DFT results

- hexagonal UPt2Sn (P63/mmc): OFR2 density of states within about 0.2 eV of the Fermi level 1.320 states/eV per atom, spin polarisation near the Fermi level 44.38 %, largest spin moment on one atom 1.801 μB
- monoclinic Ga6AlAs4Sb3 (Cm), neutral arsenic vacancy (V_As) (site 1 of 4), 42 atoms per supercell, pure elements as reference: r2SCAN meta-GGA defect formation energy 3.04 eV
- MgMoN2 (P63/mmc), Au substituting for Mg, 1 in 8: r2SCAN meta-GGA lattice constant a 2.924 Å, lattice constant c 10.72 Å, mean distance from the doped site to its 6 nearest neighbours 2.305 Å, change in volume per atom 2.877 %
- tetragonal Cd4SnSe5 (I4/mmm), (1 0 0) surface, d_slab = 4.0 Å: r2SCAN+rVV10 ionization energy 5.44 eV
- orthorhombic MgCu2O4 (Imma): GGA-PBEsol density of states within about 0.4 eV of the Fermi level 0.748 states/eV per atom, spin polarisation near the Fermi level -4.01 %, largest spin moment on one atom 0.089 μB
- GaAl4AsSb4 (R3m), Si substituting for Sb (site 3 of 4), 1 in 28: r2SCAN meta-GGA lattice constant a 4.284 Å, lattice constant c 52.69 Å, mean distance from the doped site to its 4 nearest neighbours 2.446 Å, change in volume per atom -0.778 %
- Ni7Si (Fm-3m), In substituting for Si, 1 in 4: rVV10 density of states within about 0.4 eV of the Fermi level 1.313 states/eV per atom, net spin moment of the cell 10.96 μB, largest spin moment on one atom 0.585 μB
- Pt4Ni4Ga (I4/mmm), (110) surface, 11.1 Å film: GGA-PBEsol mean distance to the nearest neighbour 2.508 Å, distance between the film's outermost nuclei 9.063 Å, shortest distance between two atoms 2.485 Å
- stannite Cu2CdSiTe4, tungsten atom occupying a cadmium lattice site (W_Cd), 1/4 substitution: HSE06 hybrid DFT (remark: doubtful: the moment doesn't fit the electron count, so bands are partly filled on this k-mesh) calculated gap between filled and empty levels 0.000 eV, net spin moment of the cell 2.25 μB, largest spin moment on one atom 1.628 μB
- trigonal Hf2NbC3 (P-3m1), (10-10) surface, d_slab = 8.4 Å: GGA-PBEsol calculated band gap 0.00 eV
- hexagonal Mg3Y3IrPt2 (P-62m), (10-10) surface, d_slab = 18.9 Å: r2SCAN+D3(BJ) surface energy 1.51 J/m2
- TiSbTe (Immm): r2SCAN meta-GGA calculated band gap 0.00 eV
- orthorhombic Nb8AsP7 (Amm2), carbon atom occupying a phosphorus lattice site (C_P) (site 3 of 5), 1/14 substitution: GGA-PBEsol density of states within about 0.4 eV of the Fermi level 0.351 states/eV per atom
- monoclinic K2HgTe2 (C2/m), (0 1 0) surface, d_slab = 3.5 Å: MACE-MPA-0+D3(BJ) (machine-learned potential) surface energy 0.25 J/m2
- cubic Ti3Ru (Fm-3m), (1 1 0) surface, d_slab = 4.4 Å: PBEsol+DMFT calculated band gap 0.00 eV
- trigonal RbNiInCl6 (P312): DFT-LDA net moment 0.22 μB/atom
- hexagonal Ti3Ir2Ge3 (P-62m), (10-10) surface, d_slab = 12.2 Å: GGA-PBEsol surface energy 2.24 J/m2
- triclinic Ag7Al (P-1), neutral interstitial silver (Ag_i), 24-atom simulation cell, Ag-rich chemical potentials: DFT-LDA (remark: doubtful: it includes the strain energy of another functional's geometry) defect formation energy 1.45 eV
- monoclinic PtSTe (C2/m), neutral oxygen in an interstitial position (O_i), 36 atoms per supercell, pure elements as reference: MACE-MPA-0 (machine-learned potential) (remark: doubtful: it includes the strain energy of another functional's geometry) defect formation energy -0.55 eV
- monoclinic ZnPSeS2 (C2/m), two-dimensional structure, number of layers: 2: r2SCAN+D4 electron affinity 3.79 eV
- tetragonal Mg2Au9Ag (P4/mmm): rev-vdW-DF2 density of states within about 0.4 eV of the Fermi level 0.295 states/eV per atom
- rhombohedral GeSi3C (R-3m), (11-20) surface, d_slab = 7.2 Å: mBEEF (remark: doubtful: it includes the strain energy of another functional's geometry) surface energy 1.20 J/m2
- Sr3Al2Si2 (C2/m): r2SCAN meta-GGA lattice constant a 6.418 Å, lattice constant b 19.19 Å, lattice constant c 4.205 Å
- CuBiHfS4 (Imma), neutral Hf-on-Bi antisite, 28-atom cell: r2SCAN meta-GGA mean outward shift of the defect site's first shell of neighbours -0.197 Å, largest shift of a host atom 0.220 Å